Relaxed structures from a DFT study of Be on Al's site at the threading screw (c-type) dislocation in AlN (P63mc)

They can include metastable forms and reference structures, such as a clean host or a free molecule. Learned potentials proposed many of the starting structures, and made any amorphous part.

The defect in the dipole's cell (Al335BeN336, charge -1), relaxed in r2SCAN:
672
Lattice="17.0646 -18.8737 2.4891 20.2065 18.8737 -2.4891 0 0 9.9566" pbc="T T T"
N 26.642 11.679 -1.414
N 17.374 11.677 -1.326
N 15.839 14.332 -1.306
N 20.457 11.693 -1.201
N 23.551 11.69 -1.232
N 18.906 14.408 -1.094
Al 14.231 9.896 -1.022
N 22.003 14.403 -1.044
Al 26.671 9.874 -0.872
Al 15.804 7.227 -0.822
Al 17.351 9.89 -0.762
Al 15.792 12.55 -0.817
N 20.444 17.11 -0.788
Al 25.126 7.176 -0.748
Al 20.454 9.888 -0.651
Al 23.563 9.882 -0.689
Al 25.116 12.575 -0.671
Al 17.353 4.506 -0.556
Al 18.904 7.192 -0.646
Al 22.015 7.185 -0.622
Al 18.894 12.589 -0.618
Al 22.005 12.583 -0.57
Al 20.463 4.495 -0.468
Al 23.588 4.481 -0.526
Al 17.328 15.28 -0.509
Al 20.444 15.279 -0.383
Al 18.913 1.809 -0.233
Al 22.033 1.801 -0.229
N 34.373 1.816 -0.239
N 4.911 4.507 -0.105
N 31.2 1.863 0.007
Al 1.793 0.885 0.094
Al 4.892 0.884 0.094
Al 35.95 0.883 0.144
N 7.979 4.616 0.098
Al 14.123 -0.921 0.201
N 9.333 2.075 0.174
N 32.832 4.518 0.216
Al 26.59 -0.939 0.255
Al 7.937 0.93 0.254
Al 32.76 0.908 0.266
N 9.598 7.209 0.402
Al 15.771 -3.578 0.495
Al 25.088 -3.593 0.51
Al 6.451 3.598 0.484
N 11.157 9.896 0.542
N 11.067 -4.5 0.604
N 11.159 4.506 0.59
N 29.796 -4.503 0.66
Al 29.694 -1.48 0.692
Al 11.063 1.501 0.673
N 29.718 4.499 0.683
Al 12.667 -3.527 0.826
Al 7.979 6.352 0.808
N 12.711 7.208 0.761
Al 26.605 -6.338 0.884
Al 28.082 -3.76 0.915
Al 31.314 3.516 0.908
Al 9.447 3.774 0.884
N 28.19 7.188 0.879
N 14.259 9.907 0.881
N 12.874 1.964 1.041
N 26.634 9.874 1.028
N 7.976 -4.488 1.06
N 31.517 -1.949 1.097
N 26.633 4.472 1.116
N 14.284 4.557 1.098
N 15.819 7.216 1.079
N 25.09 7.179 1.149
N 17.361 9.908 1.138
N 15.8 12.617 1.078
Al 11.131 -6.286 1.182
N 9.558 -1.74 1.227
N 28.222 1.712 1.245
Al 11.119 6.309 1.167
N 20.452 9.897 1.25
N 23.544 9.892 1.212
N 25.09 12.594 1.231
Al 9.572 -8.995 1.321
Al 29.742 -6.284 1.267
N 17.35 4.476 1.344
Al 29.781 6.271 1.281
N 18.904 7.186 1.255
N 22 7.182 1.28
Al 12.674 9.006 1.318
N 18.902 12.613 1.281
N 21.996 12.602 1.331
N 4.898 -4.478 1.351
N 20.449 4.473 1.434
N 23.551 4.47 1.377
N 17.34 15.32 1.383
Al 9.563 -3.621 1.516
N 6.424 -1.776 1.533
Al 28.222 8.973 1.467
Al 14.217 11.704 1.476
N 20.442 15.306 1.515
Al 8.014 -6.304 1.555
Al 31.325 -3.649 1.64
N 34.395 -1.74 1.645
N 15.773 1.751 1.58
N 25.081 1.767 1.556
Al 28.221 3.578 1.554
Al 12.706 3.685 1.559
Al 14.238 6.35 1.576
Al 26.67 6.278 1.633
Al 15.786 9.016 1.623
N 3.344 -1.769 1.674
N 18.886 1.769 1.669
N 21.994 1.768 1.674
Al 25.108 8.974 1.718
Al 26.65 11.647 1.668
Al 15.737 14.42 1.746
Al 17.337 6.301 1.814
Al 18.892 8.995 1.802
Al 22.001 8.987 1.836
Al 17.329 11.704 1.753
Al 23.551 11.68 1.845
Al 6.464 -3.611 1.92
Al 15.777 3.61 1.915
Al 20.449 6.292 1.912
Al 23.56 6.286 1.858
Al 20.44 11.691 1.875
N 17.305 -0.929 1.991
N 20.427 -0.924 1.978
N 23.528 -0.934 2.006
N 1.792 0.926 1.996
N 4.897 0.93 2.001
N 35.942 0.933 2.039
Al 25.121 3.596 1.953
Al 18.867 14.394 1.982
Al 21.991 14.38 2.033
Al 3.351 -3.601 2.081
N 14.098 -0.974 2.121
N 26.568 -0.951 2.124
N 7.943 0.942 2.119
Al 18.891 3.602 2.074
Al 22.005 3.597 2.085
Al 7.875 -0.885 2.229
Al 10.666 -0.716 2.205
Al 29.331 0.708 2.24
Al 14.141 0.949 2.188
Al 26.553 0.878 2.24
N 32.736 0.965 2.193
N 18.865 -14.375 2.335
N 18.872 -3.611 2.259
N 21.986 -3.614 2.273
Al 32.737 -0.958 2.272
Al 4.885 -0.911 2.341
Al 17.323 0.912 2.335
Al 23.544 0.906 2.348
Al 20.42 17.074 2.283
N 15.744 -14.371 2.429
N 20.429 -6.295 2.438
N 15.754 -3.616 2.391
N 25.096 -3.626 2.416
N 29.586 -1.009 2.447
Al 1.788 -0.909 2.382
Al 35.938 -0.907 2.384
Al 20.441 0.909 2.365
N 10.97 0.999 2.433
N 6.471 3.623 2.39
N 17.313 -11.686 2.517
N 20.424 -11.679 2.487
N 18.873 -8.989 2.521
N 17.318 -6.298 2.493
N 23.543 -6.305 2.532
N 23.521 -11.646 2.606
N 15.766 -9 2.635
N 21.979 -8.978 2.553
N 14.2 -11.673 2.696
N 25.099 -8.996 2.733
N 14.208 -6.337 2.693
N 12.638 -3.68 2.732
Al 15.746 -1.766 2.729
Al 18.875 -1.78 2.663
Al 21.984 -1.782 2.677
Al 3.344 1.782 2.679
N 9.553 3.699 2.744
N 8.025 6.329 2.708
N 26.644 -6.328 2.784
N 28.174 -3.711 2.77
Al 25.068 -1.787 2.792
Al 6.429 1.787 2.778
Al 34.37 1.761 2.787
N 31.28 3.661 2.818
Al 17.311 -15.295 2.88
Al 20.416 -15.295 2.859
N 12.642 -8.99 2.889
Al 20.432 -4.476 2.911
Al 14.204 -15.297 3.047
Al 18.873 -12.597 3.036
N 11.077 -11.676 2.998
Al 17.331 -4.478 2.967
Al 23.534 -4.483 2.993
Al 9.491 1.853 3.05
Al 4.903 4.486 2.97
Al 15.77 -12.598 3.138
Al 21.968 -12.586 3.082
Al 17.332 -9.899 3.147
Al 20.426 -9.886 3.109
Al 18.882 -7.183 3.071
Al 21.977 -7.175 3.097
N 11.083 -6.301 3.083
Al 28.114 -1.86 3.051
N 11.161 6.282 3.069
Al 23.515 -9.868 3.223
N 9.533 -8.99 3.22
Al 15.791 -7.205 3.196
N 29.779 -6.267 3.168
Al 14.244 -4.537 3.178
Al 7.976 4.527 3.229
N 29.736 6.296 3.182
N 12.712 8.98 3.218
Al 14.229 -9.892 3.328
Al 25.072 -7.195 3.276
Al 26.606 -4.517 3.275
Al 12.726 -1.956 3.317
Al 32.88 4.521 3.26
Al 12.669 -12.589 3.382
N 9.421 -3.725 3.386
Al 31.353 1.932 3.41
N 28.083 3.691 3.438
N 28.192 8.986 3.368
N 14.262 11.689 3.373
Al 26.635 -9.87 3.474
Al 12.679 -7.202 3.48
N 7.955 -6.331 3.456
N 31.285 -3.484 3.543
N 12.675 3.53 3.458
N 14.252 6.279 3.471
N 26.615 6.315 3.537
Al 9.567 7.2 3.473
N 15.808 8.986 3.521
Al 11.122 -9.9 3.626
Al 28.189 -7.175 3.58
N 25.082 8.988 3.62
Al 11.127 9.903 3.622
N 17.356 11.699 3.649
N 26.633 11.668 3.57
N 15.807 14.426 3.628
Al 11.1 -4.514 3.67
Al 11.076 4.503 3.687
Al 29.744 4.497 3.747
N 17.35 6.274 3.713
N 18.903 8.984 3.701
N 21.996 8.984 3.737
N 23.546 11.697 3.747
Al 9.565 -7.212 3.84
Al 29.697 -4.469 3.759
N 6.424 -3.577 3.83
N 10.961 -1.374 3.801
N 15.791 3.567 3.807
N 20.446 6.275 3.812
N 23.538 6.275 3.761
Al 12.666 7.2 3.85
N 20.45 11.696 3.777
N 29.616 1.298 3.874
N 25.077 3.57 3.864
N 18.896 14.41 3.886
N 22.002 14.406 3.935
N 3.333 -3.572 3.981
N 18.89 3.575 3.972
N 21.987 3.572 3.985
Al 28.219 7.192 3.95
Al 14.227 9.901 3.959
N 7.898 -0.869 4.076
N 14.134 0.869 4.103
N 26.559 0.862 4.096
Al 26.662 9.871 4.11
Al 15.776 12.61 4.133
Al 7.963 -4.597 4.176
Al 9.283 -2.056 4.21
N 4.872 -0.878 4.241
N 32.728 -0.865 4.194
N 17.316 0.879 4.229
N 23.525 0.873 4.248
Al 14.204 4.495 4.152
Al 26.627 4.565 4.231
Al 15.779 7.201 4.155
Al 25.099 7.205 4.233
Al 17.336 9.898 4.21
N 20.452 17.111 4.184
N 1.78 -0.879 4.282
N 35.929 -0.872 4.278
N 20.432 0.88 4.264
Al 12.479 1.775 4.266
Al 27.967 2.018 4.27
Al 18.888 7.193 4.329
Al 20.445 9.891 4.326
Al 23.554 9.892 4.29
Al 25.114 12.579 4.307
Al 4.894 -4.505 4.429
Al 31.028 -1.713 4.426
Al 17.321 4.498 4.419
Al 22 7.191 4.358
Al 18.888 12.592 4.359
Al 22.001 12.587 4.409
Al 20.442 4.497 4.51
Al 23.551 4.494 4.456
Al 17.325 15.288 4.469
N 15.811 -1.822 4.625
N 18.899 -1.809 4.563
N 22.013 -1.81 4.578
N 3.373 1.809 4.58
Al 15.718 1.806 4.6
Al 20.444 15.281 4.591
Al 6.424 -1.81 4.669
N 25.149 -1.813 4.693
Al 34.319 -1.79 4.668
N 6.512 1.809 4.68
Al 18.873 1.808 4.738
Al 25.086 1.795 4.688
N 34.432 1.826 4.683
N 17.309 -15.26 4.78
N 20.423 -15.262 4.76
N 20.446 -4.497 4.812
Al 3.333 -1.807 4.758
Al 21.991 1.804 4.756
N 14.188 -15.258 4.942
N 18.876 -12.578 4.936
N 17.335 -4.506 4.867
N 23.569 -4.501 4.896
N 28.323 -1.879 4.892
N 9.692 1.858 4.907
N 4.935 4.499 4.873
N 15.759 -12.576 5.039
N 21.986 -12.569 4.983
N 17.329 -9.896 5.047
N 20.436 -9.883 5.01
N 18.886 -7.194 4.972
N 21.998 -7.186 4.998
N 23.544 -9.873 5.123
N 15.789 -7.227 5.095
N 14.269 -4.613 5.074
N 12.915 -2.071 5.149
Al 17.356 -0.881 5.063
Al 20.455 -0.884 5.056
Al 23.574 -0.884 5.092
Al 1.809 0.885 5.073
Al 4.927 0.881 5.083
Al 35.978 0.887 5.11
N 8.056 4.517 5.12
Al 17.299 -17.092 5.185
N 14.209 -9.88 5.228
N 25.113 -7.2 5.174
N 26.69 -4.517 5.167
Al 14.311 -0.926 5.227
Al 26.777 -0.932 5.195
Al 8.123 0.924 5.184
N 31.515 2.038 5.246
N 32.891 4.599 5.157
N 12.648 -12.546 5.275
Al 18.896 -3.577 5.338
Al 32.935 0.924 5.307
Al 18.868 -14.396 5.413
N 26.671 -9.884 5.373
N 12.65 -7.205 5.382
Al 22.002 -3.578 5.35
N 9.611 7.198 5.371
Al 15.761 -14.4 5.507
N 11.091 -9.889 5.526
N 28.241 -7.194 5.479
Al 20.439 -6.275 5.517
Al 15.797 -3.595 5.457
Al 25.112 -3.576 5.506
Al 6.475 3.581 5.478
N 11.159 9.889 5.522
Al 17.328 -11.699 5.595
Al 20.424 -11.687 5.564
Al 18.884 -8.986 5.598
Al 21.979 -8.973 5.634
Al 17.343 -6.286 5.567
Al 23.543 -6.275 5.614
N 11.089 -4.501 5.569
N 11.18 4.503 5.581
N 29.724 4.512 5.645
Al 23.514 -11.667 5.693
Al 15.795 -9.005 5.714
N 9.537 -7.201 5.741
N 29.813 -4.483 5.653
Al 11.185 -1.497 5.651
N 12.707 7.195 5.747
Al 14.23 -11.681 5.769
Al 25.084 -8.98 5.813
Al 14.269 -6.348 5.786
Al 29.82 1.316 5.777
Al 9.579 3.531 5.805
Al 8.019 6.298 5.779
Al 26.647 -6.282 5.857
Al 12.801 -3.769 5.86
Al 28.213 -3.505 5.854
Al 31.413 3.735 5.939
N 28.187 7.206 5.851
N 14.262 9.889 5.857
Al 12.677 -8.998 5.966
N 9.374 -1.959 6.022
N 14.272 4.49 6.035
N 26.644 9.898 6.01
N 15.843 12.558 6.035
Al 11.121 -11.687 6.083
Al 11.129 -6.303 6.147
N 7.964 -4.551 6.08
N 28.036 1.917 6.085
N 26.626 4.531 6.136
N 15.813 7.193 6.051
N 25.087 7.201 6.134
N 17.369 9.883 6.11
N 12.69 1.744 6.201
Al 11.117 6.289 6.157
N 18.907 7.18 6.231
N 20.457 9.893 6.228
N 23.547 9.9 6.191
N 25.103 12.606 6.207
Al 9.573 -8.997 6.297
Al 29.741 -6.255 6.256
N 4.896 -4.471 6.329
N 17.351 4.479 6.323
Al 29.777 6.293 6.251
N 22.002 7.182 6.26
Al 12.676 8.995 6.296
N 18.916 12.601 6.261
N 22.007 12.603 6.309
N 31.23 -1.612 6.376
N 20.454 4.471 6.412
N 23.553 4.467 6.357
Al 28.228 8.989 6.447
Al 14.236 11.684 6.441
N 17.379 15.307 6.38
Al 9.542 -3.68 6.54
N 15.823 1.778 6.505
Al 12.685 3.625 6.491
Al 14.233 6.306 6.53
N 20.467 15.305 6.491
Al 8.009 -6.343 6.557
Al 31.288 -3.524 6.585
N 34.419 -1.753 6.57
N 6.473 -1.747 6.565
N 25.123 1.738 6.585
N 18.904 1.771 6.64
Al 28.211 3.644 6.599
Al 26.667 6.319 6.635
Al 15.787 8.996 6.595
Al 26.674 11.681 6.646
N 3.359 -1.765 6.659
N 22.011 1.764 6.658
Al 25.112 8.993 6.701
Al 17.354 11.666 6.729
Al 15.834 14.303 6.745
Al 17.34 6.299 6.792
Al 23.564 6.286 6.838
Al 18.9 8.984 6.779
Al 22.007 8.987 6.814
Al 23.564 11.687 6.823
Al 6.47 -3.606 6.899
Al 15.784 3.614 6.893
Al 25.13 3.59 6.934
Al 20.453 6.29 6.89
Al 20.454 11.685 6.854
N 17.352 -0.928 6.969
N 20.457 -0.925 6.957
N 23.579 -0.936 6.987
N 1.817 0.927 6.973
N 4.94 0.932 6.979
N 35.984 0.939 7.014
Al 18.897 3.602 7.049
Al 18.904 14.381 6.962
Al 22.012 14.38 7.011
N 17.321 -17.061 7.084
Al 3.354 -3.598 7.062
N 26.786 -0.988 7.108
N 14.306 -0.938 7.092
N 8.148 0.977 7.104
Al 22.013 3.594 7.067
N 18.89 -3.611 7.238
Al 8.106 -0.945 7.171
Al 11.578 0.724 7.179
Al 14.37 0.889 7.202
Al 26.756 0.917 7.204
N 32.945 0.965 7.167
N 18.877 -14.376 7.314
N 22.004 -3.615 7.25
Al 4.923 -0.909 7.323
Al 32.92 -0.868 7.255
Al 17.362 0.913 7.31
Al 20.46 0.909 7.344
Al 23.579 0.903 7.334
Al 20.465 17.071 7.266
N 15.761 -14.366 7.407
N 20.438 -6.298 7.417
N 15.777 -3.619 7.363
N 25.125 -3.622 7.4
N 11.28 -0.992 7.408
Al 1.802 -0.907 7.36
Al 35.961 -0.903 7.356
N 6.492 3.618 7.374
N 17.323 -11.684 7.495
N 20.436 -11.683 7.466
N 18.88 -8.99 7.499
N 21.99 -8.986 7.533
N 17.329 -6.301 7.469
N 23.554 -6.301 7.513
Be 30.325 -0.638 7.47
N 23.546 -11.676 7.59
N 15.774 -8.991 7.614
Al 18.904 -1.78 7.645
N 29.899 0.919 7.57
N 14.218 -11.648 7.669
N 25.107 -8.998 7.71
N 14.225 -6.323 7.687
N 26.667 -6.327 7.747
N 12.696 -3.694 7.72
Al 15.819 -1.783 7.75
Al 22.016 -1.782 7.652
Al 25.156 -1.77 7.73
Al 3.37 1.782 7.654
Al 6.5 1.769 7.714
N 9.609 3.682 7.711
N 8.037 6.338 7.671
Al 20.431 -15.296 7.836
N 28.253 -3.656 7.757
Al 34.448 1.79 7.816
N 31.334 3.688 7.798
Al 17.324 -15.295 7.859
N 12.646 -8.98 7.867
Al 17.345 -4.483 7.942
Al 20.446 -4.478 7.889
Al 14.22 -15.284 8.013
Al 18.881 -12.597 8.014
N 11.087 -11.663 7.985
Al 18.89 -7.185 8.049
N 11.088 -6.276 8.049
Al 23.553 -4.476 7.975
Al 12.757 -1.848 8.024
Al 4.915 4.479 7.952
Al 15.779 -12.591 8.113
Al 21.981 -12.594 8.063
Al 17.338 -9.896 8.126
Al 20.433 -9.889 8.088
Al 21.987 -7.179 8.075
Al 31.379 1.828 8.098
N 11.164 6.302 8.059
Al 23.529 -9.884 8.199
N 9.538 -8.97 8.199
Al 15.801 -7.2 8.182
Al 25.087 -7.192 8.244
N 29.786 -6.291 8.157
Al 14.273 -4.521 8.205
Al 26.652 -4.51 8.207
Al 8.003 4.539 8.158
N 29.742 6.279 8.151
N 12.714 8.988 8.195
Al 14.238 -9.876 8.308
Al 28.251 -1.894 8.287
Al 9.519 1.959 8.297
Al 32.907 4.512 8.28
N 28.196 8.976 8.347
N 14.269 11.677 8.343
Al 12.701 -12.543 8.369
Al 26.638 -9.882 8.449
N 31.453 -3.705 8.442
N 9.573 -3.524 8.439
N 12.826 3.728 8.361
N 14.293 6.332 8.431
Al 12.683 -7.191 8.453
N 7.996 -6.272 8.452
N 28.242 3.503 8.492
N 26.655 6.261 8.53
Al 9.568 7.202 8.456
N 15.822 8.998 8.497
Al 11.124 -9.884 8.607
Al 28.193 -7.183 8.562
Al 11.147 4.516 8.646
N 25.097 8.974 8.6
Al 11.125 9.893 8.6
Al 11.172 -4.496 8.666
Al 29.78 -4.489 8.719
Al 29.82 4.483 8.745
N 17.365 6.281 8.695
N 23.554 6.264 8.737
N 18.914 8.978 8.682
N 22.004 8.979 8.715
Al 9.583 -7.191 8.831
N 6.457 -3.562 8.791
N 29.95 -1.308 8.833
N 11.285 1.378 8.778
N 15.823 3.58 8.803
N 25.116 3.552 8.825
N 20.459 6.272 8.791
Al 12.682 7.212 8.816
N 18.914 3.575 8.949
Al 28.235 7.178 8.938
N 3.357 -3.571 8.961
N 14.347 0.872 9.049
N 22.012 3.57 8.965
Al 8.044 -4.489 9.134
N 8.114 -0.866 9.087
N 32.984 -0.843 9.112
N 26.779 0.843 9.113
Al 31.586 -2.017 9.236
Al 9.77 -1.771 9.249
N 4.932 -0.876 9.216
N 17.373 0.88 9.21
N 20.465 0.88 9.243
N 23.586 0.873 9.227
Al 28.538 1.673 9.199
Al 12.963 2.059 9.185
Al 26.715 4.457 9.186
Al 14.284 4.599 9.15
N 1.815 -0.878 9.259
N 35.997 -0.871 9.257
Al 4.926 -4.493 9.404
N 18.871 -1.807 9.546
Al 6.53 -1.802 9.585
N 21.985 -1.813 9.55
N 25.073 -1.831 9.624
N 3.348 1.811 9.553
N 6.436 1.825 9.61
Al 15.822 1.812 9.64
Al 25.205 1.783 9.608
N 20.436 -15.261 9.736
Al 3.375 -1.805 9.728
N 15.734 -1.806 9.652
Al 34.436 -1.793 9.701
N 17.323 -15.258 9.759
N 17.31 -4.497 9.845
N 20.431 -4.497 9.79
N 14.215 -15.246 9.917
N 18.878 -12.575 9.915
N 23.544 -4.509 9.874
N 12.553 -1.855 9.882
N 15.765 -12.567 10.014
N 21.989 -12.576 9.963
N 17.322 -9.885 10.026
N 20.432 -9.883 9.988
N 18.875 -7.189 9.951
N 21.986 -7.19 9.974
Al 20.437 -0.884 10.033
N 23.537 -9.881 10.097
N 15.764 -7.196 10.08
N 25.089 -7.229 10.144
N 26.611 -4.618 10.101
N 14.19 -4.514 10.096
N 27.977 -2.084 10.13
Al 17.319 -0.878 10.052
Al 23.538 -0.888 10.057
Al 17.325 -17.09 10.166
N 14.207 -9.873 10.208
N 12.663 -12.55 10.268
Al 18.879 -3.576 10.315
Al 21.986 -3.578 10.328
Al 18.878 -14.394 10.391
N 26.667 -9.887 10.351
N 12.636 -7.195 10.352
Al 15.777 -14.387 10.483
Al 20.427 -11.688 10.542
N 11.09 -9.887 10.505
N 28.226 -7.205 10.465
Al 17.331 -6.277 10.55
Al 20.43 -6.274 10.494
Al 17.33 -11.691 10.573
Al 18.88 -8.982 10.577
Al 21.975 -8.976 10.609
Al 23.531 -6.283 10.587
Al 23.517 -11.672 10.663
Al 15.785 -8.987 10.694
N 9.54 -7.194 10.728
Al 14.237 -11.675 10.755
Al 25.072 -8.997 10.789
Al 14.228 -6.294 10.758
Al 12.675 -8.988 10.945
Al 11.125 -11.689 11.056
N 17.299 -17.061 12.067
